Calculated properties

BAs (space group R3m), Be on B's site / the study of a defect (r2SCAN, against HSE06's band edges) / defect's formation energy in mid-gap, under the growth that favours it: 0.20 eV
RbLaSe2 (space group R-3m), As on the Se site (AsSe) / the study of a defect (r2SCAN, against HSE06's band edges, with one trapped carrier's self-interaction removed) / defect's formation energy in mid-gap, under the growth that favours it: 0.99 eV / peak energy of the emission: 1.10 eV / defect's classical barrier to capture: 0.65 eV
LaMgI5 (space group Cmcm), Te on the I site (TeI) / the study of a defect (r2SCAN+rVV10, against HSE06's band edges) / defect's formation energy in mid-gap, under the growth that favours it: 0.93 eV
Sr8(CN2)Te7 (space group R-3m), Sb on the Te site (SbTe) / the study of a defect (r2SCAN+rVV10, against HSE06's band edges) / defect's formation energy in mid-gap, under the growth that favours it: 0.45 eV / peak of the defect's emission: 1.14 eV / defect's classical barrier to capture: 0.80 eV
NaInSe2 (space group R-3m), As on the Se site (AsSe) / the study of a defect (r2SCAN, against HSE06's band edges, with one trapped carrier's self-interaction removed) / defect's formation energy in mid-gap, under the growth that favours it: 1.29 eV
ZnBeS2 (space group Pmc21), interstitial Li / the study of a defect (r2SCAN, against HSE06's band edges, with one trapped carrier's self-interaction removed) / defect's formation energy in mid-gap, under the growth that favours it: 1.24 eV
HfOS (space group P213), S vacancy / the study of a defect (r2SCAN+rVV10, against HSE06's band edges) / defect's formation energy in mid-gap, under the growth that favours it: 1.61 eV
Al2TeS2 (space group I41md), P on the S site (PS) / the study of a defect (r2SCAN+rVV10, against HSE06's band edges) / defect's formation energy in mid-gap, under the growth that favours it: 0.65 eV